Calculated properties

RuH$_{2}$(PF$_{3}$)(ads) on Ru(0001)
functional: RPBE//rev-vdW-DF2
remark: the same calculation in rev-vdW-DF2 missed its lab check
formation energy referenced to solid Ru and gas-phase HF, PH$_{3}$ and H$_{2}$: -1.34 eV

W(CO)$_{5}$⁻ formation through loss of neutral H$_{2}$O in DEA to gaseous W(CO)$_{5}$(OH$_{2}$)
functional: ωB97M-V//ωB97X-D3(BJ)
remark: not checked against measurements
thermodynamic energy threshold E$_{thr}$ at 0 K: -1.18 eV

alpha-Al$_{2}$O$_{3}$, phosphorus substituting for aluminum (P$_{Al}$), charge -1, spin 1/2, about C3 symmetry, nucleus: P with 3 O at 1.88 to 1.90 Å, part of the defect and with the most spin
functional: PBEsol on HSE06 geometries
remark: the isotropic part lacks core polarization; in a test radical the isotropic part was over 25% off the all-electron value
³¹P Fermi contact hyperfine constant: -79.8 MHz
dipolar ³¹P hyperfine coupling T (A∥ = A$_{iso}$ + 2T): 317 MHz

RuSb in Pnma
functional: r2SCAN + SOC
remark: not checked against measurements
λ: 0.687
λ$_{tr}$ along the a axis: 0.877
b-axis transport EPC constant: 0.658
transport electron-phonon coupling strength λ$_{tr}$ for current along c: 0.862
logarithmic mean phonon energy, ω$_{log}$: 11.3 meV

HfBr$_{4}$ adsorbed on an amorphous Si$_{3}$N$_{4}$ surface carrying 4.3 NH$_{2}$ and 4.3 NH groups per nm², adsorbed without dissociation, 0.86/nm²
functional: RPBE-D3//r2SCAN+rVV10
remark: not checked against measurements; one small patch, and a learned potential made the glass; the surface is metastable, as it has a lower form; at best metastable, as a reacted form is lower in r2SCAN+rVV10
adsorbate binding energy E$_{b}$ (more negative = stronger binding): -1.86 eV

NiF$_{2}$ + F⁺ + 2e⁻ channel in the electron ionization of gas-phase NiF$_{3}$
functional: ωB97M-V//ωB97X-D3(BJ)
remark: not checked against measurements
thermodynamic energy threshold E$_{thr}$ at 0 K: 19.23 eV

adsorbate-free Al (111) facet, N atom (bonded to 2 C and Si, and to Al of the surface) of intact adsorbed SiMe3(NMe2), adsorbed at an areal density of 0.91/nm²
functional: r2SCAN on r2SCAN+rVV10 geometries
remark: the hole is probably overscreened in this small cell
q$_{Bader}$(N) with the core hole (hole charge included): -1.36 e
screening electrons gained by the adsorbate with the core hole (Bader count, which overstates charge transfer): 0.33

C11b MoSi$_{2}$(110)/C11b MoSi$_{2}$(110) contact with 11 atomic layers of N-terminated B1 TiN(111) inserted at the interface, bottom/middle/top, surface cell ratio 3:7:3, ε$_{max}$ = 0.8%, in-plane rotation of close-packed rows between adjacent crystals 19° (lower interface), 19° (upper interface)
functional: r²SCAN
remark: an idealized interface
interlayer distance between TiN and the upper MoSi$_{2}$: 1.66 Å
nearest-neighbour N–Si spacing (minimum) between the TiN and the overlying MoSi$_{2}$: 1.82 Å
nearest-neighbour N–Mo spacing (minimum) between the TiN and the overlying MoSi$_{2}$: 2.11 Å
nearest-neighbour Ti–Si spacing (minimum) between the TiN and the overlying MoSi$_{2}$: 2.98 Å
nearest-neighbour Ti–Mo spacing (minimum) between the TiN and the overlying MoSi$_{2}$: 2.80 Å

MgZn2-type Ag$_{2}$K, r2SCAN-optimized geometry
functional: LAK + Boltzmann transport with a constant relaxation time
remark: the same calculation in r2SCAN missed its lab check on Hall coefficients for a constant mean free path
low-field ordinary Hall constant at 295 K for a field applied along the a direction (positive if hole-like): -1.66 ×10⁻¹⁰ m³/C
ordinary weak-field Hall coefficient at 295 K with the field along the c axis (negative for electron-like carriers): -2.54 ×10⁻¹⁰ m³/C
ordinary Hall coefficient R$_{0}$ in the weak-field limit at 295 K, averaged over directions (negative for electron-like carriers): -1.96 ×10⁻¹⁰ m³/C

the reaction RhF4* → RhF3* + F* on Si-terminated MnP-type RhSi(011) (axes b < a < c)
functional: harmonic transition-state theory on optB88-vdW//rev-vdW-DF2
remark: the same calculation in rev-vdW-DF2 missed its lab check on barriers; the saddle is mainly another motion than the bond's breaking; further bonds break past the saddle
log10(k$_{1}$/s⁻¹), forward step, T = 200 °C: 12.1
log10(k$_{1}$/s⁻¹), forward step, T = 300 °C: 12.1
log10(k$_{1}$/s⁻¹), forward step, T = 400 °C: 12.2
common logarithm of the rate constant of the back reaction in s⁻¹ per site, at 300 °C and unit coverages: 2.4

gas-phase dissociative electron attachment e⁻ + SiH3Ph → SiH2Ph⁻ + H
functional: B2GP-PLYP-D3(BJ)//ωB97X-D3(BJ)
remark: not checked against measurements
thermodynamic energy threshold E$_{thr}$ at 0 K: 2.37 eV

amorphous phase of InGaZnO$_{4}$ (270 K/ps quench), O atom (bonded to 1 In and 2 Ga; 2.93 Å from the defect) at interstitial H (charge -1; as H on metal; nearest metals Ga at 1.6 Å, Ga at 2.2 Å, In at 2.2 Å, Ga at 2.8 Å and Zn at 3.0 Å)
functional: r²SCAN
remark: not checked against measurements; a learned potential made the glass; usually not the lowest form at this charge; without the cell's charged background, about 0.2 eV higher per unit of positive charge; with the core hole its sign may differ
initial-state contribution to the O 1s binding energy shift from the average over O atoms in the defect-free film: -0.26 eV
O 1s binding energy shift in the initial-state approximation, relative to the same atom without the defect: -0.20 eV